We ran DFT-r2SCAN on carbon replacing germanium at the interface between NiGe(212) and Ge(001) (incorporated dose: 1.55x10^14 at/cm2) (remark: another sort of site lies lower; the contact is strongly strained; a lone dopant may differ; an idealized interface; this method failed its lab check) and found that its energy for Ni-site substitution in the NiGe interior with respect to the main interfacial site is 0.69 eV.

When B1 MgO (100) with a cubic PbS (100) overlayer is calculated with r²SCAN+rVV10, the ideal work of separation (W_sep) is 0.51 J m-2, the shortest film–substrate distance is 2.97 Å and the interface dipole barrier is -0.20 eV.

We ran r²SCAN+rVV10 with HSE06 band edges on the tetragonal Nb₄O₅ (100)/orthorhombic perovskite BaTiO₃ (010) interface (remark: this method failed a lab check: a barrier's change between two metals on one substrate) and found that its n-type barrier height is 0.14 eV and its p-type barrier height is 3.37 eV.

We ran DFT-HSE06 on H as an interstitial at the interface of Al0.25Ga0.75N on GaN(0001) (2.85×10¹⁴ per cm²) and found that its interface segregation energy with respect to a bulk-like site in GaN is 0.00 eV, its interface segregation energy with respect to a bulk-like site in Al₀.₂₅Ga₀.₇₅N is 0.02 eV, its site-energy difference ΔE (Al₀.₂₅Ga₀.₇₅N interior − GaN interior) is -0.01 eV and its band offset shift (Al₀.₂₅Ga₀.₇₅N − GaN) is -0.09 eV.

When Pd substituting for Mo at the MoSi₂(110)/Si(001) interface (incorporated dose: 1.12x10^14 at/cm2) is calculated with DFT-r2SCAN (remark: another sort of site lies lower; a nearly equal site gives another shift; an idealized interface; this method failed its lab check), the interface segregation energy with respect to a bulk-like site in MoSi₂ is -1.40 eV and the n-type SBH modulation by the interfacial dopant, relative to the undoped contact is 0.04 eV.

We ran r²SCAN with HSE06 band edges on the interface between Sc₃CoC₄ and Si (001) (remark: this method failed its lab check) and found that its n-type barrier height is 0.24 eV and its p-type barrier height is 0.88 eV.

When P-4m2 InGaSb2(100) [zincblende (110)] on I-42d AgAlTe2(110), fit 4 is calculated with DFT-HSE06 (remark: this method missed its lab check), the valence band offset of InGaSb₂ with respect to AgAlTe₂ is 0.91 eV and the conduction band offset of InGaSb₂ with respect to AgAlTe₂ is -0.94 eV.

We ran DFT-r2SCAN on an a-Zn₀.₆Ho₀.₄O₁.₂/GaN gate stack (remark: a learned potential made the glass) and found that its density of the dielectric is 7.035 g/cm³ and its insulator's high-frequency relative permittivity ε_∞ is 3.891.

When monoclinic BiO₂ (100) on orthorhombic MoO₃ (100) is calculated with r²SCAN+rVV10 with HSE06 band edges, the valence band offset of BiO₂ with respect to MoO₃ is 2.18 eV and the conduction band offset of BiO₂ with respect to MoO₃ is 1.29 eV.

When orthorhombic Ag₂SeO₄ (011) on cubic CdSe (110) is calculated with r²SCAN+rVV10 with HSE06 band edges, the valence band offset of Ag₂SeO₄ with respect to CdSe is -0.95 eV and the conduction band offset of Ag₂SeO₄ with respect to CdSe is -0.30 eV.

When crystalline PtTa on an a-Al₂O₃ substrate, with 4.5 O/nm² at the interface is calculated with DFT-r2SCAN (remark: a learned potential made the glass), the work function Φ of the detached electrode is 5.135 eV and the work per unit area to separate the interface without relaxation is 2.777 J m-2.

When BiScO₃/SrHfₓSn₁₋ₓO₃ (x = 0.5) on Ba₀.₅Pb₀.₅SnO₃(001) is calculated with a dielectric-dependent hybrid+SOC, the valence band offset of BiScO₃ with respect to SrHf₀.₅Sn₀.₅O₃ is 1.271 eV, the calculated bandgap of BiScO₃ is 3.432 eV and the calculated bandgap of SrHf₀.₅Sn₀.₅O₃ is 6.609 eV.